lone cadmium atom on a free-standing one-layer 1H-WSe$_2$ membrane with a small pore of two neighbouring missing Se columns, where it lands, in a periodic sheet of 77 atoms; HSE06+rVV10 on r2SCAN+rVV10 geometries; highest filled level relative to the vacuum (on the atom's side): -5.27 eV; lowest empty level relative to the vacuum (on the atom's side): -4.20 eV
the reaction Si(CH3)(N(C(CH3)(NCH(CH3)2))(CH(CH3)2))* → SiN(C(CH3)(NCH(CH3)2))(CH(CH3)2)* + CH3* on Co(0001); r2SCAN+rVV10//rev-vdW-DF2 (remark: the same calculation in rev-vdW-DF2 missed its lab check; its magnetic state may differ from rev-vdW-DF2's); activation barrier from the adsorbed reactant: 1.98 eV
dmap adsorbed on Al-terminated θ-CuAl2(001) precovered with 10.9 O per nm², 1.83 nm² cell, dmap: 1-dimethylamino-2-propoxide; rev-vdW-DF2 (remark: the surface itself rearranges; the layer has a lower arrangement that the search missed); net Bader charge on the adsorbate: -0.90 e; work function change on adsorption: -0.89 eV; highest harmonic wavenumber of the adsorbate: 3052 cm-1
W(110) surface with a 1/2 ML (2×1) oxygen overlayer in threefold sites, Si atom (in C3H9Si; bonded to 3 C, and to O of the surface) of reacted SiMe3Cl (split into C3H9Si (on O) and Cl (on W)), coverage 0.88 per nm²; r2SCAN ΔSCF on r2SCAN+rVV10 geometries (remark: not checked against measurements; other products may be lower); core-level Si 2p3/2 binding-energy shift (relative to Si bonded to 3 C and Cl in gaseous SiMe3Cl, after adding the adsorbate-free surface's work function): -0.82 eV; initial-state part of the Si 2p3/2 shift (relative to Si bonded to 3 C and Cl in gaseous SiMe3Cl, after adding the adsorbate-free surface's work function): 0.85 eV; final-state (screening) part of the Si 2p3/2 shift (relative to Si bonded to 3 C and Cl in gaseous SiMe3Cl, after adding the adsorbate-free surface's work function): -1.67 eV
rutile TiO$_2$ [P4$_2$/mnm, no. 136], palladium atom occupying a titanium lattice site (Pd$_{\mathrm{Ti}}$), net spin 1 μB at charge +1 and 0 μB at charge 0; DFT-HSE06 (remark: the same atoms are lower as another defect; depends on the cell's size; such values missed their lab check); effective phonon energy (charge +1, along the +1/0 configuration coordinate): 29 meV; relaxation energy (charge 0, from the geometry of charge +1): 1.03 eV; Huang Rhys factor (charge 0, from the geometry of charge +1): 29; effective phonon energy (charge 0, along the +1/0 configuration coordinate): 30 meV; emission width at 0 K (electron capture at charge +1): 0.49 eV
SiO$_2$(101) (α-cristobalite, 4.9 single silanols/nm²), band of the O-H stretch of hydrogen-bonded OH bonded to Ge (the lower in wavenumber of 2 such; one mode per cell) at the reacting site after the step Ge-O-H* + Hf(NMe2)4 → Ge-O-Hf(NMe2)3* + HNMe2 (earlier: GeCl4 binds at O-H and loses Cl as HCl, then H2O replaces the grafted group's Cl with OH, releasing HCl (three times)), 1.6 nm² cell; r2SCAN+rVV10 (remark: such values missed their lab check in r2SCAN+rVV10; the product may have lower forms; rough for a hydrogen-bonded group); anharmonic wavenumber (Morse estimate): 2883 cm-1
(110) face of In$_{0.5}$Ga$_{0.5}$As with no adsorbed species, recoil ejection of As from the surface, kick 25° from the outward normal at a random open azimuth to the As atom, which has 2 As-In and 1 As-Ga bonds to the surface and is outermost, 1.46 nm² cell at 0 K; DFT-r2SCAN (remark: not checked against measurements); frozen-atom removal energy (to take neutral As far away with every atom frozen): 5.22 eV
(Li, Hf)-codoped w-GaN with Li on 12.5% and Hf on 25% of cation sites, stress-free, one quasi-random Ga30Hf12Li6N48 cell, uniform polarization reversal through the layered hexagonal structure; r2SCAN+rVV10; mean travel of the anions relative to the cations: 1.113 Å; effective charge of an anion over its travel: -3.02 e
interstitial Co in amorphous Sc$_2$O$_3$, charge +2, mean over cells' lowest sites; DFT-r2SCAN (remark: a learned potential made the glass); Bader charge of Co: 1.25 e; net spin moment: 3 μB
Ta at the Σ7 (111) twist grain boundary in fcc Cu, one solute atom per 1.16 nm²; DFT-r2SCAN (remark: only its sign was checked against measurements); Rice-Wang change in the work of separation per solute atom (negative if embrittling) (solute left where the cleavage finds it): 0.72 eV; change in the work of separation per area (solute left where the cleavage finds it): 0.10 J/m²
wurtzite GaN, indium–magnesium complex (In$_{\mathrm{Ga}}$–Mg$_{\mathrm{Ga}}$), charge 0, spin 1/2, about C1 symmetry, nucleus: In with 4 N at 2.07 to 2.13 Å, part of the defect, 4.6 Å from the atom with the most spin; r2SCAN on HSE06 geometries (remark: may not be the lowest state of this charge; the cell is far too small for this state; sensitive to the k-mesh); quadrupole coupling eQVzz/h of ¹¹⁵In: -90.6 MHz; net spin on the atom (in its Voronoi cell): 0.000 electrons
adsorbed F monomer on ML 1T-ZrS$_2$; transition-state theory on HSE06//r2SCAN+rVV10 with r2SCAN+rVV10's prefactor (remark: the same calculation in r2SCAN+rVV10 missed its lab check on barriers; the program warned about an electronic state; may depend on the cell and k-mesh); rate per path of hopping in the easiest direction (25 °C): 0.51 s⁻¹; rate per path of hopping in the easiest direction (100 °C): 200 s⁻¹; rate per path of hopping in the easiest direction (250 °C): 190000 s⁻¹; rate per path of hopping in the easiest direction (400 °C): 8.1e+06 s⁻¹